DFT results

We ran DFT-PBEsol on Co3Cu4 (R-3m) and found that its formation enthalpy is 0.13 eV per atom.
When Sr3Cu2Ge3 (Cmcm) is calculated with AM05 (remark: doubtful: it includes the strain energy of another functional's geometry), the formation enthalpy is -0.45 eV per atom.
We ran DFT-r2SCAN on TiNbMn4 (P-3m1) (remark: doubtful: the cells may be in different spin or electronic states, so their differences needn't come from the stated change) and found that its formation enthalpy is 0.06 eV per atom.
We ran DFT-r2SCAN on AgSb2Te4 (R-3m) (remark: doubtful: it includes the strain energy of another functional's geometry) and found that its formation enthalpy is -0.10 eV per atom.
When Lu2TiO5 (Cmcm) is calculated with DFT-PBEsol, the formation enthalpy is -3.41 eV per atom.
We ran mBEEF on YAl2In3Te6 (C2/m) and found that its formation enthalpy is -0.54 eV per atom.
We ran vdW-DF-cx on Y5Ir2Sb (I4/mcm) (remark: doubtful: it includes the strain energy of another functional's geometry) and found that its formation enthalpy is -0.84 eV per atom.
We ran DFT-r2SCAN on a sheet of SnZnTe2 (P63mc) (1 layer) (remark: doubtful: it includes the strain energy of another functional's geometry) and found that its formation enthalpy is -0.28 eV per atom.
We ran DFT-r2SCAN on Ta2CrFe3 (R-3m) (remark: doubtful) and found that its formation enthalpy is 0.00 eV per atom.
We ran DFT-HSE06 on B8C4SeS3 (C2) and found that its formation enthalpy is -0.16 eV per atom.
When MgIrZn (I4mm) is calculated with DFT-r2SCAN, the formation enthalpy is -0.32 eV per atom.
When Sr4Sb2O (I4mm) is calculated with DFT-PBEsol, the formation enthalpy is -1.62 eV per atom.
When HfNbCoSi2 (C2/m) is calculated with DFT-PBEsol, the formation enthalpy is -0.84 eV per atom.
When HfZrTiTe6 (Cm) is calculated with HSE06+D3(BJ) (remark: doubtful: it includes the strain energy of another functional's geometry), the formation enthalpy is -0.92 eV per atom.
When Cd4HgSSe4 (Imm2) is calculated with PET-OMat-S (machine-learned potential), the formation enthalpy is -0.53 eV per atom.
When HfNb2IrO8 (Cmmm) is calculated with DFT-PBEsol, the formation enthalpy is -2.44 eV per atom.